Calculations on yttrium monotelluride (P-6m2, no. 187) with r²SCAN yield a density of electronic states g(E) within roughly 0.2 eV on either side of the Fermi level of 1.285 states/eV per atom, a mean carrier speed at the Fermi energy of 2.811 10⁵ m/s, a ħω_p (directional average) of 3.679 eV, an in-plane Drude plasma frequency of 3.786 eV, a Drude ħω_p (c-axis component) of 3.456 eV and a ⟨ρλ⟩ (orientational average) of 13.02 10⁻¹⁶ Ω m². With LDA (VWN), we obtain for B20 PtAl a density of electronic states g(E) within roughly 0.2 eV on either side of the Fermi level of 0.168 states/eV per atom.